r2SCAN meta-GGA gives the (1 0 0) SrScSb surface (P4/nmm, no. 129) (6.8 Å film) a nearest-neighbor distance averaged over all atoms of 3.109 Å, a slab thickness between the outermost nuclei of 4.887 Å and a minimum nearest-neighbour distance of 2.892 Å.
r2SCAN+D3(BJ) gives a sheet of Ca2FeO3Br (P4/nmm) (2 layers) (remark: not the ground state) a nearest-neighbor distance averaged over all atoms of 2.188 Å, an out-of-plane distance between the outermost atoms of 26.71 Å and an average spacing between neighboring layers of 14.70 Å.
r2SCAN meta-GGA predicts that the (0001) Ir2In3 surface (P-3m1, no. 164) (22.0 Å film) has a nearest-neighbor distance averaged over all atoms of 2.728 Å, a slab thickness between the outermost nuclei of 20.42 Å and a minimum nearest-neighbour distance of 2.715 Å.
r2SCAN meta-GGA gives the (10-11) Co5Te6 surface (R-3, no. 148) (5.4 Å film) a nearest-neighbor distance averaged over all atoms of 2.475 Å, a slab thickness between the outermost nuclei of 4.106 Å and a minimum nearest-neighbour distance of 2.453 Å.
r2SCAN meta-GGA gives the (11-20) Ti4GaC2S surface (P-6m2, no. 187) (7.8 Å film) a nearest-neighbor distance averaged over all atoms of 2.181 Å, a slab thickness between the outermost nuclei of 7.169 Å and a minimum nearest-neighbour distance of 2.018 Å.
HSE06 hybrid DFT predicts that the (0 1 0) Cd4ZnS4Te surface (Imm2, no. 44) (8.3 Å film) has a nearest-neighbor distance averaged over all atoms of 2.473 Å, a slab thickness between the outermost nuclei of 7.032 Å and a minimum nearest-neighbour distance of 2.306 Å.
DFT (PBEsol) gives a (0001) thin film of rhodium (about 13 Å thick, with Ni for the outermost Rh) a nearest-neighbor distance averaged over all atoms of 2.576 Å, an out-of-plane distance between the outermost atoms of 10.57 Å and a distance from a substituent to the closest unsubstituted atom of the slab of 2.525 Å.
r2SCAN meta-GGA predicts that the (100) surface of MgNi6In5 (C2/m) (19.6 Å film) has a nearest-neighbor distance averaged over all atoms of 2.638 Å, a slab thickness between the outermost nuclei of 18.00 Å and a minimum nearest-neighbour distance of 2.564 Å.
r2SCAN meta-GGA predicts that the (0 0 1) ZrCoSi surface (Pnma, no. 62) (7.0 Å film) has a nearest-neighbor distance averaged over all atoms of 2.410 Å, a slab thickness between the outermost nuclei of 5.875 Å and a minimum nearest-neighbour distance of 2.240 Å.
DFT (PBEsol) gives the (10-10) RhCo surface (P-3m1, no. 164) (6.8 Å film) a nearest-neighbor distance averaged over all atoms of 2.461 Å, a slab thickness between the outermost nuclei of 5.841 Å and a minimum nearest-neighbour distance of 2.373 Å.
r2SCAN meta-GGA predicts that the (0 0 1) Nb2W2Mo3 surface (C2/m, no. 12) (7.0 Å film) has a nearest-neighbor distance averaged over all atoms of 2.597 Å, a slab thickness between the outermost nuclei of 5.758 Å and a minimum nearest-neighbour distance of 2.520 Å.
r2SCAN meta-GGA gives the (10-10) MoPt5 surface (P-62m, no. 189) (12.4 Å film) a nearest-neighbor distance averaged over all atoms of 2.704 Å, a slab thickness between the outermost nuclei of 10.96 Å and a minimum nearest-neighbour distance of 2.635 Å.